According to DFT (PBE), tetrapalladium sulfide in P-42_1c, #114 has a density of states within about 0.2 eV of the Fermi level of 0.516 states/eV per atom.

According to vdW-DF-C09, a (100)-oriented Ni2Pt surface in Immm, #71 (d_slab = 5.3 Å) has a density of states within about 0.2 eV of the Fermi level of 1.942 states/eV per atom, a spin polarisation near the Fermi level of -75.38 % and a largest spin moment on one atom of 0.853 μB.

According to LDA+SOC, a 2D sheet of copper aluminum selenide in Amm2, #38 (3 ML) has a density of states within about 0.2 eV of the Fermi level of 0.202 states/eV per atom.

At the DFT (PBEsol) level, a (11-20)-oriented silver indium ditelluride surface in R-3m, #166 (d_slab = 8.4 Å) shows a density of states within about 0.2 eV of the Fermi level of 0.340 states/eV per atom.

At the DFT-LDA level, a 2D sheet of GaSbTe3 in R3m, #160 (3 ML) (remark: doubtful) shows a density of states within about 0.2 eV of the Fermi level of 0.341 states/eV per atom.

At the DFT (PBE) level, a (010)-oriented MoIrO5 surface in Amm2, #38 (d_slab = 3.9 Å) shows a density of states within about 0.2 eV of the Fermi level of 0.250 states/eV per atom.

At the PW91 level, RuO2 in I41/amd shows a density of states within about 0.2 eV of the Fermi level of 0.683 states/eV per atom.

According to DFT (PBE), a (11-20)-oriented InBiAsSb surface in R3m, #160 (d_slab = 6.2 Å) (remark: doubtful) has a density of states within about 0.2 eV of the Fermi level of 0.527 states/eV per atom.

At the DFT (PBE) level, a (001)-oriented orthorhombic palladium monosilicide surface (d_slab = 12.4 Å) shows a density of states within about 0.2 eV of the Fermi level of 0.476 states/eV per atom.

According to DFT (PBEsol), a (0001)-oriented hcp elemental cadmium surface (d_slab = 13.2 Å) has a density of states within about 0.2 eV of the Fermi level of 0.216 states/eV per atom.

At the r2SCAN meta-GGA level, a (101)-oriented Mn2LaSi2 surface in I4/mmm, #139 (d_slab = 11.3 Å) shows a density of states within about 0.2 eV of the Fermi level of 0.645 states/eV per atom, a spin polarisation near the Fermi level of -24.47 % and a largest spin moment on one atom of 3.216 μB.

At the DFT (PBEsol) level, a (110)-oriented ZnPdMg2 surface in P4/mmm, #123 (d_slab = 6.8 Å) shows a density of states within about 0.2 eV of the Fermi level of 0.338 states/eV per atom.

At the DFT (PBEsol) level, a (0001)-oriented HfCu2P2 surface in P-3m1, #164 (d_slab = 6.1 Å) shows a density of states within about 0.2 eV of the Fermi level of 0.195 states/eV per atom.

At the DFT-LDA level, a (100)-oriented sodium iron arsenide surface in P4/nmm, #129 (d_slab = 5.8 Å) (remark: doubtful) shows a density of states within about 0.2 eV of the Fermi level of 1.198 states/eV per atom.

According to DFT (PBEsol), a (001)-oriented Bi2Ca surface in Cmcm, #63 (d_slab = 9.1 Å) (remark: doubtful) has a density of states within about 0.2 eV of the Fermi level of 0.468 states/eV per atom.

According to DFT (PBE), a (0001)-oriented 4H-metallic silver surface (d_slab = 7.3 Å) has a density of states within about 0.2 eV of the Fermi level of 0.302 states/eV per atom.